First-principles data

Ca2YP (P4/nmm) / r²SCAN+rVV10 / density 2.51 g/cm³ / energy above competing phases 45 meV/atom / cohesive energy 3.98 eV/atom / states at Fermi level 0.62 per eV per atom
Mn2Pd2B (P4/mmm) / r²SCAN / density 8.13 g/cm³ / energy above competing phases 394 meV/atom / cohesive energy 4.26 eV/atom / states at Fermi level 0.55 per eV per atom
NiPt (P6_3/mmc) / r²SCAN / density 15.88 g/cm³ / energy above competing phases 103 meV/atom / cohesive energy 5.20 eV/atom / states at Fermi level 1.62 per eV per atom
Fe3Zn (Fm-3m) / r²SCAN / density 7.96 g/cm³ / energy above competing phases 55 meV/atom / cohesive energy 3.82 eV/atom / states at Fermi level 0.37 per eV per atom
Ti2CuSn (I4/mcm) / r²SCAN / density 6.75 g/cm³ / energy above competing phases 63 meV/atom / cohesive energy 4.39 eV/atom / states at Fermi level 0.48 per eV per atom
BiPtGaSe4 (Pnma), no spin / r²SCAN+rVV10 / density 7.31 g/cm³ / cohesive energy 3.71 eV/atom
TiTa2V2C4As (P63/mmc) / GGA-PBEsol / density 9.58 g/cm³ / energy above competing phases -2 meV/atom / states at Fermi level 0.27 per eV per atom
Mn3IrB (Pm-3m) / r²SCAN / density 9.79 g/cm³ / energy above competing phases 413 meV/atom / cohesive energy 4.62 eV/atom / states at Fermi level 0.59 per eV per atom
Ni11IrTa6Te12 (Cm) / r²SCAN+rVV10 / density 9.60 g/cm³ / energy above competing phases 22 meV/atom / cohesive energy 5.11 eV/atom / states at Fermi level 0.48 per eV per atom
ZrBeB (P63/mmc) / r²SCAN / density 5.24 g/cm³ / energy above competing phases 20 meV/atom / cohesive energy 5.86 eV/atom / states at Fermi level 0.36 per eV per atom
YBiCoS5 (P-1) / r²SCAN+rVV10 / density 5.33 g/cm³ / energy above competing phases 71 meV/atom / cohesive energy 4.43 eV/atom / states at Fermi level 0.07 per eV per atom
InSn2Sb (R3m) / r²SCAN+rVV10 / density 5.63 g/cm³ / energy above competing phases 25 meV/atom / cohesive energy 3.14 eV/atom / states at Fermi level 0.00 per eV per atom
Bi2GeTe4 (R-3m) / r²SCAN+D4 / density 7.24 g/cm³ / energy above competing phases 27 meV/atom; vs experiment: density = 7.54 g/cm³ (hexagonal)
Cu2NiO3 (Cmmm) / r²SCAN+U / density 5.12 g/cm³ / energy above competing phases 292 meV/atom
Co2Sb2O5 (Pnnm) / r²SCAN+U+rVV10 / density 5.65 g/cm³ / energy above competing phases 87 meV/atom
MgHf3Mo (P4/mmm) / r²SCAN / density 10.53 g/cm³ / energy above competing phases 105 meV/atom / cohesive energy 5.23 eV/atom / states at Fermi level 1.18 per eV per atom